Relaxed structures from a DFT study of interstitial O at the prismatic ⟨a⟩ edge dislocation in Zr (P63/mmc)

They can include metastable forms and reference structures, such as a clean host or a free molecule. Learned potentials proposed many of the starting structures, and made any amorphous part.

The defect in the dipole's cell (OZr648), relaxed in PBEsol with the first 420 atoms held:
649
Lattice="42.8226 0 0 1.4974 33.2304 0 0 0 10.2462" pbc="T T T"
Zr 22.397 1.718 0.001
Zr 19.105 1.843 0.001
Zr 42.098 1.768 0.001
Zr 2.595 1.905 0.001
Zr 5.899 1.98 0.001
Zr 9.207 1.999 0
Zr 12.515 1.992 0
Zr 15.815 1.95 0.001
Zr 27.325 4.314 0.002
Zr 37.131 4.336 0.002
Zr 24.057 4.397 0.002
Zr 40.414 4.427 0.001
Zr 20.778 4.509 0.001
Zr 0.894 4.551 0.001
Zr 17.471 4.646 0.001
Zr 4.231 4.682 0.001
Zr 7.544 4.727 0
Zr 10.853 4.735 0
Zr 14.162 4.714 0.001
Zr 28.981 7.032 0.002
Zr 32.212 7.011 0.002
Zr 35.45 7.041 0.002
Zr 25.745 7.098 0.002
Zr 38.702 7.116 0.001
Zr 22.488 7.199 0.002
Zr 41.988 7.227 0.001
Zr 19.185 7.325 0.002
Zr 2.51 7.369 0
Zr 5.886 7.537 -0.001
Zr 15.815 7.493 0.002
Zr 9.193 7.571 0
Zr 12.492 7.559 0
Zr 27.467 9.833 0.002
Zr 30.615 9.784 0.002
Zr 33.768 9.786 0.002
Zr 36.917 9.84 0.002
Zr 24.33 9.92 0.002
Zr 40.05 9.937 0.001
Zr 21.213 10.041 0.002
Zr 43.151 10.082 0
Zr 18.153 10.219 0.001
Zr 3.355 10.304 0
Zr 6.324 10.525 0
Zr 15.158 10.459 0
Zr 9.267 10.57 -0.001
Zr 12.204 10.558 0.001
Zr 29.077 12.608 0.002
Zr 32.178 12.577 0.002
Zr 35.278 12.61 0.002
Zr 25.98 12.685 0.002
Zr 38.373 12.695 0.002
Zr 22.896 12.801 0.002
Zr 41.447 12.831 0.001
Zr 1.659 13.036 0
Zr 19.847 12.976 0.001
Zr 4.687 13.236 0
Zr 16.818 13.181 0.001
Zr 7.727 13.33 0
Zr 10.751 13.344 0
Zr 13.777 13.309 0.001
Zr 24.507 15.57 0.001
Zr 21.46 15.733 0.001
Zr 42.86 15.772 0.001
Zr 18.414 15.911 0.001
Zr 3.085 15.954 0
Zr 15.351 16.044 0
Zr 6.154 16.076 0
Zr 9.221 16.135 0
Zr 12.281 16.124 0
Zr 23.054 18.491 0.001
Zr 19.999 18.65 0.001
Zr 4.565 18.797 0
Zr 16.923 18.771 0
Zr 7.654 18.88 0
Zr 10.747 18.906 0
Zr 13.839 18.861 0
Zr 21.606 21.376 0
Zr 2.952 21.513 0.001
Zr 18.519 21.497 0
Zr 6.061 21.604 0
Zr 12.302 21.647 0
Zr 15.416 21.59 0
Zr 9.18 21.653 0
Zr 20.145 24.205 0
Zr 4.434 24.31 0.001
Zr 17.028 24.303 0
Zr 7.579 24.374 0
Zr 10.735 24.395 0
Zr 13.888 24.37 0
Zr 18.805 26.991 0
Zr 5.873 27.066 0.001
Zr 9.109 27.109 0
Zr 12.341 27.111 0
Zr 15.57 27.069 0
Zr 20.538 29.638 0
Zr 4.163 29.723 0.001
Zr 17.263 29.738 0
Zr 7.441 29.791 0
Zr 10.717 29.817 0
Zr 13.992 29.8 0
Zr 22.217 32.285 0.001
Zr 2.478 32.367 0.001
Zr 18.929 32.405 0.001
Zr 5.774 32.464 0.001
Zr 9.064 32.509 0
Zr 12.359 32.514 0
Zr 15.648 32.483 0.001
Zr 20.722 0.927 2.562
Zr 0.959 1.019 2.562
Zr 17.437 1.04 2.562
Zr 4.252 1.104 2.562
Zr 7.548 1.144 2.562
Zr 10.858 1.146 2.562
Zr 14.158 1.115 2.562
Zr 25.674 3.481 2.563
Zr 38.778 3.525 2.563
Zr 22.4 3.577 2.563
Zr 42.074 3.641 2.563
Zr 19.111 3.702 2.562
Zr 2.565 3.772 2.562
Zr 5.868 3.815 2.562
Zr 9.192 3.811 2.562
Zr 12.52 3.81 2.562
Zr 15.829 3.793 2.562
Zr 30.59 6.118 2.563
Zr 33.822 6.127 2.563
Zr 24.126 6.227 2.563
Zr 27.36 6.154 2.563
Zr 37.06 6.177 2.563
Zr 20.871 6.325 2.563
Zr 40.314 6.259 2.563
Zr 0.78 6.364 2.562
Zr 4.149 6.444 2.561
Zr 7.514 6.436 2.561
Zr 10.855 6.436 2.562
Zr 14.204 6.439 2.563
Zr 17.565 6.43 2.563
Zr 32.183 8.837 2.564
Zr 25.886 8.916 2.563
Zr 29.029 8.854 2.564
Zr 35.339 8.866 2.564
Zr 38.481 8.937 2.563
Zr 22.765 9.011 2.563
Zr 41.598 9.038 2.562
Zr 19.672 9.122 2.563
Zr 1.852 9.156 2.561
Zr 7.788 9.242 2.561
Zr 10.742 9.245 2.56
Zr 13.693 9.245 2.559
Zr 4.849 9.253 2.56
Zr 16.643 9.253 2.563
Zr 27.494 11.63 2.563
Zr 30.61 11.58 2.564
Zr 33.733 11.583 2.563
Zr 36.851 11.641 2.563
Zr 24.39 11.719 2.563
Zr 39.957 11.738 2.563
Zr 21.299 11.835 2.563
Zr 43.042 11.869 2.562
Zr 3.256 12.031 2.561
Zr 18.245 11.991 2.562
Zr 6.252 12.135 2.561
Zr 9.245 12.12 2.561
Zr 12.247 12.128 2.562
Zr 15.234 12.129 2.562
Zr 25.983 14.445 2.563
Zr 22.905 14.56 2.562
Zr 41.419 14.58 2.563
Zr 19.847 14.716 2.562
Zr 1.649 14.751 2.562
Zr 4.686 14.91 2.562
Zr 16.806 14.877 2.562
Zr 7.721 14.977 2.562
Zr 10.741 14.984 2.562
Zr 13.764 14.97 2.562
Zr 21.44 17.472 2.562
Zr 18.396 17.64 2.562
Zr 3.083 17.668 2.562
Zr 6.146 17.778 2.561
Zr 9.209 17.829 2.561
Zr 12.265 17.821 2.561
Zr 15.333 17.754 2.562
Zr 20.008 20.408 2.561
Zr 16.929 20.532 2.562
Zr 4.534 20.555 2.562
Zr 7.631 20.631 2.562
Zr 13.832 20.615 2.561
Zr 10.731 20.654 2.562
Zr 18.584 23.295 2.561
Zr 6 23.404 2.562
Zr 12.303 23.443 2.561
Zr 15.45 23.387 2.561
Zr 9.15 23.45 2.561
Zr 20.449 26.014 2.561
Zr 4.234 26.131 2.562
Zr 17.187 26.119 2.561
Zr 7.483 26.199 2.562
Zr 10.718 26.221 2.562
Zr 13.95 26.192 2.561
Zr 18.88 28.819 2.561
Zr 5.808 28.908 2.562
Zr 15.611 28.906 2.561
Zr 9.079 28.956 2.562
Zr 12.346 28.957 2.561
Zr 20.542 31.496 2.562
Zr 4.143 31.59 2.562
Zr 17.265 31.596 2.562
Zr 7.425 31.656 2.562
Zr 10.708 31.683 2.562
Zr 13.991 31.662 2.562
Zr 22.397 1.718 5.124
Zr 19.105 1.843 5.124
Zr 42.098 1.768 5.124
Zr 2.595 1.905 5.124
Zr 5.899 1.98 5.124
Zr 9.207 1.999 5.123
Zr 12.515 1.992 5.123
Zr 15.815 1.95 5.124
Zr 27.325 4.314 5.125
Zr 37.131 4.336 5.125
Zr 24.057 4.397 5.125
Zr 40.414 4.427 5.124
Zr 20.778 4.509 5.124
Zr 0.894 4.551 5.124
Zr 17.471 4.646 5.124
Zr 4.231 4.682 5.124
Zr 7.544 4.728 5.123
Zr 10.853 4.735 5.123
Zr 14.162 4.714 5.124
Zr 28.981 7.032 5.125
Zr 32.212 7.011 5.125
Zr 35.45 7.041 5.125
Zr 25.745 7.098 5.125
Zr 38.702 7.116 5.125
Zr 22.489 7.199 5.125
Zr 41.988 7.227 5.124
Zr 19.185 7.325 5.125
Zr 2.51 7.369 5.123
Zr 5.886 7.537 5.122
Zr 15.815 7.493 5.125
Zr 9.193 7.571 5.123
Zr 12.492 7.559 5.123
Zr 27.467 9.833 5.125
Zr 30.615 9.784 5.125
Zr 33.768 9.786 5.125
Zr 36.917 9.84 5.125
Zr 24.33 9.92 5.125
Zr 40.05 9.937 5.124
Zr 21.213 10.041 5.125
Zr 43.151 10.082 5.123
Zr 18.153 10.219 5.124
Zr 3.355 10.304 5.123
Zr 6.324 10.525 5.123
Zr 15.158 10.459 5.123
Zr 9.267 10.57 5.123
Zr 12.204 10.558 5.124
Zr 29.077 12.608 5.125
Zr 32.178 12.577 5.125
Zr 35.278 12.609 5.125
Zr 25.98 12.685 5.125
Zr 38.373 12.694 5.125
Zr 22.896 12.801 5.125
Zr 41.447 12.831 5.124
Zr 1.659 13.036 5.123
Zr 19.847 12.975 5.125
Zr 4.687 13.236 5.123
Zr 16.818 13.181 5.124
Zr 7.727 13.33 5.123
Zr 10.75 13.344 5.123
Zr 13.776 13.309 5.124
Zr 24.507 15.57 5.124
Zr 21.46 15.733 5.124
Zr 42.86 15.772 5.124
Zr 18.414 15.911 5.124
Zr 3.085 15.954 5.123
Zr 15.351 16.044 5.124
Zr 6.154 16.076 5.123
Zr 9.221 16.135 5.123
Zr 12.281 16.124 5.123
Zr 23.054 18.491 5.124
Zr 19.999 18.65 5.124
Zr 4.565 18.797 5.123
Zr 16.923 18.771 5.124
Zr 7.654 18.88 5.123
Zr 10.747 18.906 5.123
Zr 13.839 18.861 5.123
Zr 21.606 21.376 5.123
Zr 2.952 21.513 5.124
Zr 18.519 21.497 5.123
Zr 6.061 21.604 5.123
Zr 12.302 21.647 5.123
Zr 15.416 21.59 5.123
Zr 9.18 21.653 5.123
Zr 20.145 24.205 5.123
Zr 4.434 24.31 5.124
Zr 17.028 24.303 5.123
Zr 7.579 24.374 5.123
Zr 10.735 24.395 5.123
Zr 13.888 24.37 5.123
Zr 18.805 26.991 5.123
Zr 5.873 27.066 5.124
Zr 9.109 27.109 5.123
Zr 12.341 27.111 5.123
Zr 15.57 27.069 5.123
Zr 20.538 29.638 5.123
Zr 4.163 29.723 5.124
Zr 17.263 29.738 5.123
Zr 7.441 29.791 5.123
Zr 10.717 29.817 5.123
Zr 13.992 29.8 5.123
Zr 22.217 32.285 5.124
Zr 2.478 32.367 5.124
Zr 18.929 32.405 5.124
Zr 5.774 32.464 5.124
Zr 9.064 32.509 5.124
Zr 12.359 32.514 5.123
Zr 15.648 32.483 5.124
Zr 20.722 0.927 7.685
Zr 0.959 1.019 7.685
Zr 17.437 1.04 7.685
Zr 4.252 1.104 7.685
Zr 7.547 1.144 7.685
Zr 10.857 1.146 7.685
Zr 14.158 1.115 7.685
Zr 25.674 3.481 7.686
Zr 38.778 3.526 7.686
Zr 22.4 3.577 7.686
Zr 42.074 3.641 7.686
Zr 19.111 3.702 7.685
Zr 2.565 3.772 7.686
Zr 5.868 3.815 7.685
Zr 9.192 3.811 7.685
Zr 12.52 3.81 7.685
Zr 15.829 3.793 7.685
Zr 30.59 6.118 7.686
Zr 33.822 6.127 7.686
Zr 24.126 6.227 7.686
Zr 27.36 6.154 7.686
Zr 37.06 6.177 7.686
Zr 20.871 6.325 7.686
Zr 40.314 6.259 7.686
Zr 0.78 6.364 7.685
Zr 4.149 6.444 7.684
Zr 7.513 6.436 7.684
Zr 10.855 6.436 7.685
Zr 14.203 6.439 7.686
Zr 17.565 6.43 7.686
Zr 32.183 8.837 7.687
Zr 25.886 8.916 7.686
Zr 29.029 8.854 7.687
Zr 35.339 8.866 7.687
Zr 38.481 8.937 7.686
Zr 22.765 9.011 7.686
Zr 41.598 9.038 7.685
Zr 19.672 9.122 7.686
Zr 1.852 9.156 7.684
Zr 7.788 9.242 7.684
Zr 10.742 9.245 7.683
Zr 13.693 9.245 7.682
Zr 4.849 9.253 7.683
Zr 16.643 9.253 7.686
Zr 27.495 11.63 7.686
Zr 30.61 11.58 7.687
Zr 33.733 11.583 7.687
Zr 36.851 11.641 7.686
Zr 24.39 11.719 7.686
Zr 39.957 11.738 7.686
Zr 21.299 11.835 7.686
Zr 43.042 11.869 7.685
Zr 3.256 12.031 7.684
Zr 18.245 11.991 7.685
Zr 6.252 12.135 7.684
Zr 9.245 12.12 7.684
Zr 12.247 12.129 7.685
Zr 15.234 12.129 7.685
Zr 25.983 14.445 7.686
Zr 22.905 14.56 7.686
Zr 41.419 14.58 7.686
Zr 19.847 14.716 7.685
Zr 1.649 14.751 7.685
Zr 4.686 14.91 7.685
Zr 16.806 14.877 7.685
Zr 7.721 14.977 7.685
Zr 10.741 14.984 7.685
Zr 13.764 14.969 7.685
Zr 21.44 17.472 7.685
Zr 18.396 17.64 7.685
Zr 3.083 17.668 7.685
Zr 6.146 17.778 7.684
Zr 9.209 17.829 7.684
Zr 12.265 17.821 7.684
Zr 15.333 17.754 7.685
Zr 20.008 20.408 7.684
Zr 16.929 20.532 7.684
Zr 4.534 20.555 7.685
Zr 7.631 20.631 7.685
Zr 13.832 20.615 7.684
Zr 10.731 20.654 7.685
Zr 18.584 23.295 7.684
Zr 6 23.404 7.685
Zr 12.303 23.443 7.684
Zr 15.45 23.387 7.684
Zr 9.15 23.45 7.684
Zr 20.449 26.014 7.684
Zr 4.234 26.131 7.685
Zr 17.187 26.119 7.684
Zr 7.483 26.199 7.685
Zr 10.719 26.221 7.684
Zr 13.95 26.192 7.684
Zr 18.88 28.819 7.685
Zr 5.808 28.908 7.685
Zr 15.611 28.906 7.684
Zr 9.079 28.956 7.684
Zr 12.346 28.957 7.685
Zr 20.542 31.496 7.685
Zr 4.143 31.59 7.685
Zr 17.265 31.596 7.685
Zr 7.425 31.656 7.685
Zr 10.708 31.683 7.685
Zr 13.991 31.662 7.685
Zr 25.671 1.624 0.001
Zr 28.945 1.567 0.002
Zr 32.231 1.558 0.002
Zr 35.515 1.59 0.002
Zr 38.796 1.657 0.001
Zr 30.589 4.274 0.002
Zr 33.858 4.284 0.002
Zr 30.635 15.4 0.002
Zr 33.694 15.395 0.002
Zr 27.571 15.466 0.002
Zr 36.76 15.463 0.003
Zr 39.82 15.587 0.002
Zr 32.154 18.23 0.002
Zr 35.179 18.241 0.002
Zr 26.096 18.339 0.001
Zr 29.138 18.253 0.001
Zr 38.216 18.337 0.002
Zr 41.248 18.516 0.002
Zr 1.485 18.68 0.001
Zr 27.665 21.098 0.001
Zr 30.66 21.106 0.001
Zr 33.651 21.078 0.004
Zr 36.629 21.088 0.002
Zr 24.654 21.221 0.001
Zr 39.631 21.239 0.002
Zr 42.684 21.393 0.002
Zr 26.26 23.965 0
Zr 29.206 23.988 0.002
Zr 32.162 24.004 0.002
Zr 35.084 24.009 0
Zr 38.031 23.984 0.003
Zr 23.237 24.095 0
Zr 41.041 24.101 0.002
Zr 1.309 24.214 0.002
Zr 25.382 26.79 0
Zr 28.765 26.789 0
Zr 32.131 26.799 0.001
Zr 35.383 26.797 0.002
Zr 38.781 26.789 0.002
Zr 22.064 26.892 0
Zr 42.165 26.89 0.002
Zr 2.624 26.99 0.001
Zr 27.123 29.423 0.001
Zr 30.434 29.416 0.002
Zr 33.754 29.435 0.002
Zr 37.06 29.41 0.001
Zr 23.831 29.51 0.001
Zr 40.364 29.469 0.001
Zr 43.69 29.615 0.001
Zr 28.784 32.109 0.002
Zr 32.085 32.095 0.002
Zr 35.393 32.104 0.001
Zr 38.681 32.137 0.002
Zr 25.504 32.174 0.001
Zr 41.979 32.229 0.001
Zr 33.622 22.605 2.537
Zr 36.573 22.711 2.546
Zr 27.291 0.744 2.56
Zr 30.582 0.725 2.562
Zr 33.878 0.735 2.562
Zr 24.011 0.811 2.561
Zr 37.163 0.782 2.561
Zr 40.463 0.885 2.561
Zr 28.945 3.43 2.562
Zr 32.221 3.421 2.563
Zr 35.497 3.453 2.562
Zr 32.159 14.322 2.564
Zr 29.065 14.357 2.562
Zr 35.255 14.36 2.564
Zr 38.344 14.448 2.563
Zr 30.616 17.09 2.564
Zr 33.684 17.09 2.563
Zr 27.549 17.172 2.562
Zr 36.758 17.164 2.565
Zr 24.487 17.299 2.561
Zr 39.825 17.3 2.563
Zr 42.865 17.496 2.561
Zr 29.118 19.909 2.556
Zr 32.142 19.855 2.557
Zr 35.178 19.88 2.56
Zr 26.081 20.031 2.561
Zr 38.223 20.016 2.558
Zr 23.054 20.229 2.561
Zr 41.241 20.239 2.562
Zr 1.456 20.431 2.562
Zr 30.694 22.662 2.564
Zr 27.741 22.754 2.563
Zr 24.75 22.988 2.562
Zr 39.535 22.986 2.568
Zr 21.698 23.168 2.561
Zr 42.575 23.185 2.565
Zr 2.862 23.315 2.563
Zr 27.133 25.724 2.554
Zr 30.45 25.668 2.57
Zr 37.049 25.71 2.567
Zr 23.758 25.89 2.559
Zr 40.448 25.901 2.552
Zr 43.779 26.029 2.562
Zr 28.792 28.509 2.565
Zr 32.092 28.494 2.563
Zr 35.389 28.494 2.569
Zr 25.476 28.57 2.56
Zr 38.705 28.562 2.566
Zr 22.163 28.706 2.561
Zr 42.049 28.709 2.56
Zr 2.527 28.825 2.561
Zr 30.431 31.242 2.556
Zr 33.737 31.246 2.562
Zr 27.132 31.27 2.561
Zr 37.034 31.258 2.556
Zr 40.341 31.347 2.561
Zr 23.838 31.37 2.562
Zr 43.667 31.487 2.562
Zr 33.735 25.599 2.727
Zr 25.667 1.631 5.124
Zr 28.942 1.574 5.125
Zr 32.233 1.559 5.125
Zr 35.519 1.596 5.125
Zr 38.8 1.663 5.125
Zr 30.589 4.274 5.125
Zr 33.858 4.284 5.125
Zr 30.632 15.394 5.125
Zr 33.694 15.392 5.125
Zr 27.569 15.461 5.125
Zr 36.763 15.456 5.126
Zr 39.822 15.58 5.125
Zr 29.126 18.248 5.124
Zr 32.151 18.211 5.125
Zr 35.182 18.225 5.125
Zr 26.089 18.336 5.124
Zr 38.23 18.328 5.125
Zr 41.257 18.511 5.125
Zr 1.487 18.678 5.124
Zr 33.641 21.027 5.127
Zr 36.667 21.049 5.125
Zr 27.655 21.089 5.124
Zr 30.635 21.057 5.124
Zr 24.651 21.224 5.124
Zr 39.65 21.228 5.125
Zr 42.688 21.393 5.125
Zr 35.131 23.81 5.124
Zr 32.142 23.904 5.125
Zr 26.258 23.973 5.124
Zr 29.212 23.965 5.125
Zr 38.019 23.975 5.126
Zr 23.234 24.099 5.123
Zr 41.046 24.112 5.125
Zr 1.314 24.217 5.125
O 33.729 25.532 5.125
Zr 25.369 26.795 5.123
Zr 28.697 26.804 5.123
Zr 35.486 26.818 5.125
Zr 38.855 26.799 5.125
Zr 22.062 26.894 5.123
Zr 32.016 26.864 5.125
Zr 42.172 26.891 5.125
Zr 2.626 26.991 5.124
Zr 27.093 29.444 5.124
Zr 23.823 29.514 5.124
Zr 30.378 29.483 5.125
Zr 33.758 29.471 5.124
Zr 37.11 29.467 5.125
Zr 40.393 29.491 5.124
Zr 43.696 29.616 5.124
Zr 28.771 32.132 5.124
Zr 32.08 32.105 5.125
Zr 35.402 32.114 5.125
Zr 25.497 32.185 5.124
Zr 38.693 32.154 5.124
Zr 41.985 32.239 5.124
Zr 33.737 25.599 7.523
Zr 27.291 0.744 7.688
Zr 30.582 0.725 7.687
Zr 33.878 0.735 7.687
Zr 24.011 0.811 7.686
Zr 37.163 0.782 7.688
Zr 40.463 0.885 7.687
Zr 28.945 3.43 7.687
Zr 32.221 3.421 7.686
Zr 35.498 3.453 7.687
Zr 32.16 14.321 7.687
Zr 29.065 14.357 7.687
Zr 35.256 14.36 7.687
Zr 38.344 14.448 7.688
Zr 30.616 17.09 7.686
Zr 33.684 17.09 7.688
Zr 27.549 17.172 7.686
Zr 36.758 17.163 7.686
Zr 24.487 17.299 7.686
Zr 39.824 17.299 7.686
Zr 42.865 17.496 7.687
Zr 29.118 19.909 7.692
Zr 32.142 19.855 7.694
Zr 35.178 19.88 7.692
Zr 26.081 20.031 7.685
Zr 38.223 20.016 7.692
Zr 23.054 20.229 7.684
Zr 41.241 20.239 7.688
Zr 1.456 20.431 7.686
Zr 33.621 22.606 7.718
Zr 30.693 22.662 7.684
Zr 36.572 22.713 7.703
Zr 27.741 22.754 7.684
Zr 24.75 22.988 7.684
Zr 39.534 22.986 7.682
Zr 21.698 23.168 7.684
Zr 42.575 23.185 7.685
Zr 2.862 23.315 7.686
Zr 27.134 25.724 7.692
Zr 30.45 25.667 7.68
Zr 37.049 25.711 7.685
Zr 23.758 25.89 7.686
Zr 40.448 25.901 7.699
Zr 43.779 26.029 7.687
Zr 28.792 28.509 7.683
Zr 32.092 28.495 7.687
Zr 35.389 28.495 7.681
Zr 25.477 28.569 7.687
Zr 38.706 28.563 7.683
Zr 22.162 28.706 7.686
Zr 42.049 28.709 7.688
Zr 2.527 28.825 7.686
Zr 30.432 31.243 7.693
Zr 33.738 31.245 7.688
Zr 27.132 31.271 7.687
Zr 37.034 31.258 7.693
Zr 40.341 31.347 7.688
Zr 23.838 31.37 7.686
Zr 43.667 31.487 7.686
